DFT results

compound  case  method  remark  ΔV (vacuum above minus vacuum below) [V]
monolayer boron phosphide on a polar monolayer of α-In2Se3-type Ga2S3  2×2 on √3×√3 cells, rotated by 30°, the polar layer strained to fit, the polar layer's dipole towards boron phosphide, which lies on its fourfold side  HSE06-D3(BJ) on r²SCAN+rVV10 geometries  not checked against measurements  1.608
bilayer heterojunction with a ZrS2 top layer and a polar CuBiP2S6 bottom layer  cells: √3×√3 on 1×1, rotation: 30°, strained to fit: polar layer, its dipole: toward ZrS2, its contact side: with Cu  HSE06-D3(BJ) on r²SCAN+rVV10 geometries  not checked against measurements  0.356